Simulation summary

Formula & Case & Theory & Remark & Result \\
\hline
an adlayer of cod on Ir(100) & 1.86 nm² cell, cod: 1,5-cyclooctadiene & r2SCAN+rVV10//rev-vdW-DF2 & not checked against measurements; at best metastable in rev-vdW-DF2; may be too high, as it was run without spin & ΔE_ads per adsorbate (mean, 2.1 nm^-2, negative = exothermic) -2.87 eV \\
an adlayer of chd on Rh(100) & 1.82 nm² cell, chd: 1,3-cyclohexadiene & rev-vdW-DF2 & not checked against measurements; a forced packing, past saturation & ΔE_ads per adsorbate (mean, 3.3 nm^-2, negative = exothermic) -1.63 eV \\